Computed values

Within PET-MAD, on structures that it relaxed and DFT didn't, the (101) surface of ZrMoRu2As2 (P21/m) (remark: on (101), nearest to Ru) is found to have an activation energy for dissociative chemisorption of N2(g) (ML potential energies and geometries) of 0.54 eV, a N2 dissociation barrier from the adsorbed state, with energies and relaxed structures from a machine-learned interatomic potential of 1.80 eV, a transition-state energy for N2 dissociation (MLIP energies and geometries) of 0.54 eV and a N2 dissociation final-state energy EFS (adjacent fragments, ML potential energies and geometries) of -2.24 eV.
The (10-10) surface of YNi4Cu (P-6m2) was studied in PET-MAD, on structures that it relaxed and DFT didn't (remark: on the YNi side of (10−10), nearest to Ni), where its activation energy for dissociative chemisorption of N2(g) (ML potential energies and geometries) equals 0.20 eV, its N2 dissociation barrier from the adsorbed state, with energies and relaxed structures from a machine-learned interatomic potential equals 1.76 eV, its transition-state energy for N2 dissociation (MLIP energies and geometries) equals 0.20 eV and its N2 dissociation final-state energy EFS (adjacent fragments, ML potential energies and geometries) equals -1.01 eV.
The (0001) surface of La3Ni7B2 (R-3m) was studied in PET-MAD (on structures that it relaxed, not DFT), where its activation energy for dissociative chemisorption of N2(g) (ML potential energies and geometries) equals 0.00 eV and its N2 dissociation barrier from the adsorbed state, with energies and relaxed structures from a machine-learned interatomic potential equals 1.12 eV.
Within PET-MAD, on structures that it relaxed and DFT didn't, the (11-21) surface of YRhIn (P-62m) (remark: on the YRh side of (11−21), nearest to Rh) is found to have an activation energy for dissociative chemisorption of N2(g) (ML potential energies and geometries) of 0.64 eV, a N2 dissociation barrier from the adsorbed state, with energies and relaxed structures from a machine-learned interatomic potential of 1.12 eV, a transition-state energy for N2 dissociation (MLIP energies and geometries) of 0.64 eV and a N2 dissociation final-state energy EFS (adjacent fragments, ML potential energies and geometries) of -0.15 eV.
Within PET-MAD, on structures that it relaxed and DFT didn't, a (11-21)-oriented TcZrP surface (#189) (remark: on the ZrP side of (11−21), with the saddle 0.16 eV below the gas) is found to have an activation energy for dissociative chemisorption of N2(g) (ML potential energies and geometries) of 0.00 eV.
Within PET-MAD, on structures that it relaxed and DFT didn't, a (001)-oriented Ru2ThAs2 surface (#139) (remark: on (001), nearest to As and Th) is found to have an activation energy for dissociative chemisorption of N2(g) (ML potential energies and geometries) of 0.31 eV, a N2 dissociation barrier from the adsorbed state, with energies and relaxed structures from a machine-learned interatomic potential of 1.25 eV and a transition-state energy for N2 dissociation (MLIP energies and geometries) of 0.31 eV.
Within PET-MAD, on structures that it relaxed and DFT didn't, the (210) surface of ZrRhGa (Pnma) (remark: on (210), nearest to Rh and Zr) is found to have an activation energy for dissociative chemisorption of N2(g) (ML potential energies and geometries) of 0.54 eV, a N2 dissociation barrier from the adsorbed state, with energies and relaxed structures from a machine-learned interatomic potential of 1.44 eV and a transition-state energy for N2 dissociation (MLIP energies and geometries) of 0.54 eV.
a (11-21)-oriented MoZrP surface (#189) was studied in PET-MAD (on structures that it relaxed, not DFT), where its activation energy for dissociative chemisorption of N2(g) (ML potential energies and geometries) equals 0.00 eV and its N2 dissociation barrier from the adsorbed state, with energies and relaxed structures from a machine-learned interatomic potential equals 0.78 eV.
a (210)-oriented RhLaSi surface (#198) was studied in PET-MAD, on structures that it relaxed and DFT didn't (remark: on (210), with the saddle 0.58 eV below the gas), where its activation energy for dissociative chemisorption of N2(g) (ML potential energies and geometries) equals 0.00 eV.
a (001)-oriented IrOsThP2 surface (#129) was studied in PET-MAD, on structures that it relaxed and DFT didn't (remark: on (001), nearest to P), where its activation energy for dissociative chemisorption of N2(g) (ML potential energies and geometries) equals 2.70 eV, its transition-state energy for N2 dissociation (MLIP energies and geometries) equals 2.70 eV and its N2 dissociation final-state energy EFS (adjacent fragments, ML potential energies and geometries) equals 1.79 eV.